## LiCuAl(0001) surface (P-3m1)
DFT (r2SCAN) results
surface formation energy: 0.84 J m-2

## BaB<sub>4</sub>C<sub>2</sub>N<sub>2</sub> (Cmce)
DFT (r2SCAN) results
magnetization M: 0.00 Bohr magnetons per atom

## La<sub>4</sub>Rh<sub>3</sub> (I-43d)
r2SCAN+rVV10 results
magnetization M: 0.00 Bohr magnetons per atom

## LiYS<sub>2</sub> (Pmmn)
r2SCAN+rVV10 results
density: 3.26 g cm⁻³
atomization energy per atom: 5.15 eV per atom

## Li2MgHfO4 (P2/c)
an optimally tuned hybrid with spin-orbit coupling results
calculated band gap: 7.80 eV

## Tl<sub>4</sub>CdO<sub>3</sub> (R-3m)
DFT (r2SCAN) results
density: 9.70 g cm⁻³
decomposition energy ΔE<sub>d</sub> (compound minus competing phases): 9 meV per atom
atomization energy per atom: 3.04 eV per atom

## Cu11Au7Si2 (Cm), (001) surface, slab: large
BEEF-vdW, on RPBE's structures results
adsorption energy ΔE_H calculated with the BEEF-vdW functional: 0.15 eV
adsorption energy ΔE_O calculated with the BEEF-vdW functional: 1.70 eV
BEEF-vdW adsorption energy difference (H minus O): -1.55 eV

## Tl<sub>3</sub>CaHgTa<sub>3</sub>O<sub>14</sub> (C2/c)
r2SCAN+rVV10 results
magnetization M: 0.00 Bohr magnetons per atom

## FeAs3 (P21/c)
DFT (r2SCAN) results
volume: 17.6 Å3/atom

## K<sub>3</sub>SbO<sub>3</sub> (P2<sub>1</sub>3)
r2SCAN+rVV10 results
stabilisation energy of the self-trapped hole relative to the delocalised hole: 0.68 eV
self-trapped hole level depth: 1.51 eV

## Bi<sub>4</sub>Ru<sub>6</sub>O<sub>19</sub> (P1)
DFT (r2SCAN) results
formation enthalpy: -1.14 eV per atom

## Ho<sub>14</sub>Si<sub>3</sub>As<sub>13</sub> (P-6m2)
DFT (r2SCAN) results
volume: 23.4 Å3/atom